Calculated properties

crystal  space group  system  functional  remark  result
α-cristobalite SiO$_{2}$(101) surface with 4.9 Cl atoms per nm²  -  O atom (in O3; bonded to O, and to Si of the surface) of reacted O3 (turned into ClO3 (with Cl from the slab, on Si)), adsorbed at a surface density of 0.61 × 10¹⁴ per cm²  r2SCAN+rVV10  other products may be lower  interatomic distance between bonded O atoms 1.53 Å; O–Si(surf) bond length 1.66 Å; z coordinate relative to the highest non-hydrogen atom of the slab without adsorbate -0.8 Å
Ti replacing Ru at the coincidence heterointerface of RuAl(110) and the Si-terminated (111) face of 3C-SiC  -  solute coverage 1 atom per 1.64 nm², 13:20 coincidence cell, 16.1° rotation, SiC strained 0.8% and -1.3%  r2SCAN  not checked against measurements; an idealized interface, with no sites tried inside the SiC; the host has moments that may be an artifact  ΔE$_{seg}$ for the lowest-energy segregation site, bulk RuAl substitutional reference (negative = attractive) -0.39 eV
SiO$_{2}$ layer on the (110) surface of silicon  -  O atom (bonded to 2 Si at 1.62 to 1.64 Å with an angle of 135°; 3.7 Å from the defect's centre; 0.2 Å into the amorphous SiO2 from the interface) at interstitial H (charge +1; 1.7 Å into the Si from the interface) in a stack  HSE06  one small model of the interface  ground-state O partial charge from intrinsic atomic orbitals -0.90 e
β-Si3N4(0001) with 6.0 NH2 and 6.0 NH per nm²  -  band of the bend of NH bonded to two Si (2 modes per cell) at the reacting site before the step N-H* + SiHCl3 → N-SiHCl2* + HCl, 1.5 nm² cell  r2SCAN+rVV10  such values missed their lab check in r2SCAN+rVV10  ω$_{harm}$ (lowest mode of the band) 1206 cm-1; harmonic wavenumber of the highest mode in the band 1220 cm-1; harmonic vibrational wavenumber for light polarised along the surface normal 1220 cm-1; harmonic IR band position for light polarized parallel to the surface 1210 cm-1
SiH$_{3}$N(CH$_{3}$)$_{2}$* dissociation into SiH$_{2}$N(CH$_{3}$)$_{2}$* and H* on the Si-terminated (112) surface of tetragonal WSi$_{2}$ with 12.9 preadsorbed O atoms per nm²  -  slab area 1.24 × 10⁻¹⁴ cm² per cell  harmonic transition-state theory on rev-vdW-DF2  this method missed its lab check on clean surfaces' barriers; the surface itself rearranges; may include a further rebuilding of the surface; may be too fast, as any rise to the separated fragments isn't counted  log10 of the forward rate constant in s⁻¹ at 200 °C -0.6; log10 of the forward rate constant in s⁻¹ at 300 °C 1.7; log10 of the forward rate constant in s⁻¹ at 400 °C 3.4
bimolecular gas-phase addition step SiH$_{2}$Cl$_{2}$ + OsO$_{4}$ → OsO$_{3}$(SiH$_{2}$ClO)Cl  -  -  PBE0-D3(BJ)//ωB97X-D3(BJ)  not checked against measurements  enthalpy barrier at 298 K with respect to the free reactants on the singlet potential energy surface 101.6 kJ mol⁻¹
amorphous indium gallium zinc oxide with an atomic ratio of In:Ga:Zn = 3:1:2  -  In atom (bonded to 6 O; 3.77 Å from the defect) at an O vacancy holding one H (charge -1; as H on metal; the missing O was bonded to 1 In and 2 Zn; nearest metals Zn at 1.8 Å, Zn at 2.0 Å, In at 2.1 Å, In at 3.3 Å and Ga at 3.4 Å)  LAK on r2SCAN geometries  such values missed their lab check, which had only other elements; a learned potential made the glass; it may ionize in a larger cell; metals trap two of the electrons, and in HSE06 such forms are almost never as stable as charge +1  QCC C_Q for In-115 222 MHz
Ge-doped Zn$_{2}$SnO$_{4}$ (P$_{4122}$) with 3.12% of the Zn sites substituted (7.7×10²⁰ cm⁻³)  -  charge-neutral periodic doping, site bonded to 6 oxygen atoms, cell fixed to the undoped r2SCAN lattice, dopant site symmetry 2, no spin-orbit interaction  r2SCAN  the same calculation in HSE06 missed its lab check; another form is close in energy, and other methods may prefer it; the Fermi level is uncertain  Fermi energy E$_{F}$ above the valence-band maximum (VBM) 3.254 eV; increase in the optical gap ΔE$_{g}$,opt 1.242 eV
diffusion of the pair of substitutional Ru and a vacancy on Al sites along the Σ5 (310)[001] symmetric tilt grain boundary in L12 Al3Sc  -  -  r2SCAN  not checked against measurements  energy barrier to migration along [001] 2.55 eV; energy barrier to migration along [1-30] 3.81 eV; minimum migration barrier over directions, relative to the bulk value 0.52 eV; migration barrier in the easiest direction minus the bulk's, plus the segregation energy -2.16 eV
reactant adduct in the vapor-phase protolysis step Ti(CH$_{3}$O)Br$_{3}$ + CH$_{3}$OH → Ti(CH$_{3}$O)$_{2}$Br$_{2}$ + HBr  -  singlet state  ωB97X-D3(BJ)  -  distance between the Ti and Br atoms whose bond is broken in the reaction 2.42 Å; Ti-Br Mayer bond order (bond broken by the reaction) 0.93; distance between the H and O atoms whose bond is broken in the reaction 0.97 Å; H-O Mayer bond order (bond broken by the reaction) 0.94; r(Ti–O) for the bond made in the reaction 2.20 Å; Mayer bond index of the Ti-O bond that the reaction creates 0.33
C  Fd-3m  Hf on C's site, charge -1, spin 1/2, about D2d symmetry, nucleus: C with 4 C at 1.53 to 1.55 Å, 4.38 Å from the atom with the most spin, mean of 8 alike  DD-PBE0 on HSE06 geometries  -  A$_{iso}$(¹³C) 9.89 MHz; dipolar ¹³C hyperfine coupling constant T (A∥ = a$_{iso}$ + 2T) 0.28 MHz; site spin magnetisation (Voronoi-cell integration) 0.003 electrons
amorphous InGaZnO$_{4}$ surface with 6.9 OH groups per nm²  -  band of the umbrella of SiH3 bonded to O (mixed with the antisymmetric deformation of SiH3 bonded to O; one mode per cell) at the reacting site before the step O-SiH3* + H2O → O-SiH2(OH)* + H2 (earlier: SiH3(NiPr2) binds at O-H and loses NiPr2 as HNiPr2), computational cell 1.2 nm² in area  r2SCAN+rVV10  such values missed their lab check in r2SCAN+rVV10; one small patch, and a learned potential made the glass  harmonic vibrational frequency 978 cm-1; harmonic freq. (deuterated, H → D) 710 cm-1
(100) facet of LiF  -  reaction Li(DME)* + F* → Li vacancy + LiF(DME)(g) (DME = 1,2-dimethoxyethane) at a top Li atom (originally bonded to 5 F), periodic surface cell, 1.18 nm² in area  HSE06-D3(BJ)//r2SCAN+rVV10  not checked against measurements  E$_{des}$(etch product) 3.80 eV
gaseous SiMe3(SH)  -  name: trimethyl(sulfanyl)silane  binary-encounter-Bethe (BEB) theory on G0W0 levels//ωB97X-D3(BJ)  not checked against measurements  Maxwellian EII rate coefficient at kT_e = 2 eV 4.5e-16 m³/s; Maxwellian EII rate coefficient at kT_e = 3 eV 3.7e-15 m³/s; Maxwellian EII rate coefficient at kT_e = 5 eV 2.5e-14 m³/s; Maxwellian EII rate coefficient at kT_e = 10 eV 1.3e-13 m³/s
bixbyite In$_{2}$O$_{3}$  Ia-3  K substituting for In (K$_{In}$), substitutional site 8a, coordination number 6 with O ligands, mean bond length at the site 2.18 Å  r2SCAN  the spin is unsure; this charge state isn't settled  local magnetic moment on the K atom in charge state +1, within its PAW sphere 0.00 Bohr magnetons
amorphous indium gallium zinc oxide with an atomic ratio of In:Ga:Zn = 3:2:1  -  O atom (bonded to 3 In and 1 Ga at 2.02 to 2.35 Å), defect-free, melt-quenched sample 5  HSE06 on r2SCAN geometries  such values missed their lab check; a learned potential made the glass; the sign means little, as η is near 1  nuclear quadrupole coupling constant C_Q of ¹⁷O 3.33 MHz